Calculated properties

1. lanthanum lutetium scandium oxide La2LuScO6 (P21/c): HSE06 calculated electronic band gap 6.1 eV
2. VBO3 (P-1): PBE E_f -2.3 eV per atom
3. GeSiO4 (C2): HSE06 net magnetic moment μ 0.0 μ_B/atom
4. Y2MnInO6 (Pmc21): r²SCAN+U volume per atom 13 Å3/atom